First-principles data

NiPd6Zn2 (space group Fmmm) / r²SCAN / volume 14.1 Å³/atom
HfPt9Sn2 (space group P4/mmm) / r²SCAN / nearest neighbours (Hf–Pt) 2.81 Å / nearest neighbours (Pt–Pt) 2.81 Å / nearest neighbours (Pt–Sn) 2.84 Å
Ti3Pd4Si4 (space group No. 71) / r²SCAN / nearest neighbours (Pd–Si) 2.33 Å / nearest neighbours (Ti–Si) 2.72 Å
ordered Mg0.25Zn0.75Ni (space group No. 123) / r²SCAN / unscreened plasma energy of free electrons 5.40 eV / least unscreened plasma energy over polarisations 4.66 eV / lowest plasmon 13.09 eV / plasmonic quality −ε1/ε2 at 633 nm 0.60 / sunlight absorbed by an opaque piece 37 % / daylight through a 10 nm film 36 %
Mn2PuS4 (space group Cmcm) / r²SCAN / net moment 2.00 μB/atom
Tl3La2AcSe6 (space group No. 12) / r2SCAN+rVV10 / mean Bader charge (Tl) 0.55 e / mean Bader charge (La) 1.84 e / mean Bader charge (Ac) 1.98 e / mean Bader charge (Se) -1.22 e
NaCoPO4 (space group No. 14) / r2SCAN+U / field gradient Vzz (Na) -1.00 ×10²¹ V/m² / field gradient's asymmetry (Na) 0.70 / quadrupole coupling size (Na) 2.51 MHz / highest NQR line (Na) 1.36 MHz / field gradient Vzz (Co) -0.82 ×10²¹ V/m² / field gradient's asymmetry (Co) 0.33
Cs4RuO5 (space group No. 5) / HSE / calculated least direct gap 2.61 eV
Rh10GeAs4 (space group R-3m) / r²SCAN / absorption of a small sphere in water (400 to 700 nm) 19 μm²/μm³ / absorption of a small sphere in water (700 to 1350 nm) 7.9 μm²/μm³
CaNiGa3Ge (space group No. 107) / r²SCAN / width of hyperbolic range 0.00 eV / mean interband ε2 from 800 to 2500 nm 46
Zr3PtAl3Ge2 (space group P-62m) / r²SCAN / absorption of a small sphere in water (400 to 700 nm) 12 μm²/μm³ / absorption of a small sphere in water (700 to 1350 nm) 4.2 μm²/μm³
La4SiAs2 (space group No. 122) / r2SCAN+rVV10 / electrons per atom (filled shells, La 5d) 2.1 / electrons per atom (filled shells, La 4f) 0.2 / band centre from the Fermi level (filled shells, La 4f) -1.75 eV / electrons per atom (filled shells, Si 3p) 2.9 / band centre from the Fermi level (filled shells, Si 3p) -1.59 eV / electrons per atom (filled shells, As 4s) 1.5
Ca2Zn2Ga (space group No. 71) / r²SCAN / states at the Fermi level per eV per atom of its element (Ca 3d) 0.43 / states at the Fermi level per eV per atom of its element (Zn 3d) 0.008 / states at the Fermi level per eV per atom of its element (Ga 4s) 0.023 / states at the Fermi level per eV per atom of its element (Ga 4p) 0.36
Ba2LaInS5 (space group No. 36) / r2SCAN+rVV10 / hole mass (along b) 0.61 m_e / hole mass (along a) 4.6 m_e / hole mass (along c) 6.6 m_e
Nb9O21(AsO4) (space group No. 5) / r²SCAN / electron density of states mass 2.1 m_e / effective density of conduction states at 300 K 7.8e+19 per cm³ / distance to the next conduction band 0.30 eV / hole mass 6.2 m_e / hole density of states mass 5.9 m_e / effective density of valence states at 300 K 3.6e+20 per cm³
C7H2N4O4 (space group No. 14) / r2SCAN+rVV10 / distance to the next valence band 0.00 eV
Ca2MgPt4Ga3 (space group P-4m2) / r²SCAN / states at Fermi level with spin-orbit coupling 0.37 per eV per atom
SrPtZn2 (space group R3m) / r²SCAN / states at the Fermi level per eV per atom of its element (Sr 4d) 0.49 / states at the Fermi level per eV per atom of its element (Pt 5d) 0.19 / states at the Fermi level per eV per atom of its element (Zn 3d) 0.009
C10H12As2Cl4O2S2 (space group No. 14) / r2SCAN+rVV10 / nearest neighbours (C–H) 1.08 Å / nearest neighbours (C–O) 1.36 Å / nearest neighbours (C–C) 1.39 Å / nearest neighbours (C–S) 1.84 Å / nearest neighbours (As–Cl) 2.22 Å
Ca3Ge2N2 (space group No. 11) / r²SCAN / mean Bader basin volume (Ca) 13.8 Å³ / mean Bader basin volume (Ge) 27.8 Å³ / mean Bader basin volume (N) 18.0 Å³
KAgCO3 (space group No. 73) / r²SCAN / shear modulus 17.3 GPa / Young's modulus 45.3 GPa / Poisson ratio 0.31 / density 4.00 g/cm³ / hydrostatic bulk modulus 36.4 GPa / universal anisotropy index 1.8; vs lab value: KAgCO3 (phase not stated): density 3.769 g/cm³
AgCrSe2 (space group No. 166) / r²SCAN / mean electron mass 0.61 m_e
RbSnSeS2 (space group No. 2) / r2SCAN+rVV10 / nearest neighbours (S–S) 2.10 Å / nearest neighbours (Sn–S) 2.43 Å / nearest neighbours (Sn–Se) 2.54 Å / nearest neighbours (Rb–S) 3.35 Å
KSi2N3 (space group No. 36) / r2SCAN shifted to the HSE06 gap / onset of direct absorption at 1 per μm 5.61 eV / calculated onset above band gap 0.55 eV / onset of direct absorption at 10 per μm 6.04 eV / direct absorption at 589 nm 0.00 per μm / efficiency of an ideal solar cell 0.5 μm thick by direct absorption 0.0 %